Computed values

Compound & Symmetry & Functional & Result \\
\hline
intermetallic Cu$_2$Au$_5$In & I4/mmm, No. 139 & r²SCAN & interband ε$_2$ at 0.5 eV 117; interband ε$_2$ at 0.75 eV 48; interband ε$_2$ at 1 eV 18; interband ε$_2$ at 1.25 eV 10; interband ε$_2$ at 1.5 eV 7.7; interband ε$_2$ at 2 eV 5.9 \\
intermetallic MgAu$_{10}$ & C2/m, No. 12 & r²SCAN & interband ε$_2$ at 0.5 eV 138; interband ε$_2$ at 0.75 eV 56; interband ε$_2$ at 1 eV 22; interband ε$_2$ at 1.25 eV 11; interband ε$_2$ at 1.5 eV 6.0; interband ε$_2$ at 2 eV 2.8 \\
InY$_6$As$_2$Te$_3$ & C2/m, No. 12 & r2SCAN+rVV10 & interband ε$_2$ at 3 eV 8.2; interband ε$_2$ at 5 eV 9.0 \\
intermetallic ZrCo$_4$Ga & F$\bar{4}$3m, No. 216 & r²SCAN & interband ε$_2$ at 3 eV 16; interband ε$_2$ at 5 eV 9.5 \\
intermetallic BaRhAl$_2$ & Cmcm, No. 63 & r²SCAN & interband ε$_2$ at 0.5 eV 64; interband ε$_2$ at 0.75 eV 52; interband ε$_2$ at 1 eV 32; interband ε$_2$ at 1.25 eV 18; interband ε$_2$ at 1.5 eV 13; interband ε$_2$ at 2 eV 7.9 \\
intermetallic SrPd & P6$_3$/mmc, No. 194 & r²SCAN & interband ε$_2$ at 0.5 eV 54; interband ε$_2$ at 0.75 eV 24; interband ε$_2$ at 1 eV 11; interband ε$_2$ at 1.25 eV 7.8; interband ε$_2$ at 1.5 eV 7.9; interband ε$_2$ at 2 eV 5.9 \\
β-Zr & Im-3m & r²SCAN & interband ε$_2$ at 3 eV 14; interband ε$_2$ at 5 eV 11 \\
intermetallic SrCa$_3$Au & P2$_1$/m, No. 11 & r²SCAN & interband ε$_2$ at 0.5 eV 77; interband ε$_2$ at 0.75 eV 44; interband ε$_2$ at 1 eV 24; interband ε$_2$ at 1.25 eV 16; interband ε$_2$ at 1.5 eV 11; interband ε$_2$ at 2 eV 5.5 \\
Cu$_6$GeSi & P4/mmm, No. 123 & r²SCAN & interband ε$_2$ at 0.5 eV 23; interband ε$_2$ at 0.75 eV 20; interband ε$_2$ at 1 eV 28; interband ε$_2$ at 1.25 eV 31; interband ε$_2$ at 1.5 eV 21; interband ε$_2$ at 2 eV 5.4 \\
AgAu5Zn & P4/mmm & r²SCAN & interband ε$_2$ at 0.5 eV 103; interband ε$_2$ at 0.75 eV 47; interband ε$_2$ at 1 eV 32; interband ε$_2$ at 1.25 eV 15; interband ε$_2$ at 1.5 eV 8.2; interband ε$_2$ at 2 eV 3.5 \\
NiY$_8$Te$_4$Se$_3$ & R$\bar{3}$m, No. 166 & r2SCAN+rVV10 & interband ε$_2$ at 0.5 eV 43; interband ε$_2$ at 0.75 eV 29; interband ε$_2$ at 1 eV 18; interband ε$_2$ at 1.25 eV 10; interband ε$_2$ at 1.5 eV 7.9; interband ε$_2$ at 2 eV 5.4 \\
Ga$_2$Cu$_2$PdNiTi$_2$ & P$\bar{4}$m2, No. 115 & r²SCAN & interband ε$_2$ at 0.5 eV 19; interband ε$_2$ at 0.75 eV 35; interband ε$_2$ at 1 eV 36; interband ε$_2$ at 1.25 eV 32; interband ε$_2$ at 1.5 eV 23; interband ε$_2$ at 2 eV 14 \\
Ca2Rh2Al & Immm & r²SCAN & interband ε$_2$ at 3 eV 11; interband ε$_2$ at 5 eV 4.3 \\
intermetallic Y$_3$Pd$_2$Au & P4/mmm, No. 123 & r²SCAN & interband ε$_2$ at 3 eV 4.5; interband ε$_2$ at 5 eV 9.8 \\
intermetallic La$_2$YSn$_7$ & Cmmm, No. 65 & r²SCAN & interband ε$_2$ at 0.5 eV 78; interband ε$_2$ at 0.75 eV 59; interband ε$_2$ at 1 eV 45; interband ε$_2$ at 1.25 eV 36; interband ε$_2$ at 1.5 eV 34; interband ε$_2$ at 2 eV 22 \\
intermetallic Sr$_2$Au$_7$Bi & P$\bar{4}$m2, No. 115 & r²SCAN & interband ε$_2$ at 0.5 eV 76; interband ε$_2$ at 0.75 eV 49; interband ε$_2$ at 1 eV 35; interband ε$_2$ at 1.25 eV 25; interband ε$_2$ at 1.5 eV 20; interband ε$_2$ at 2 eV 13 \\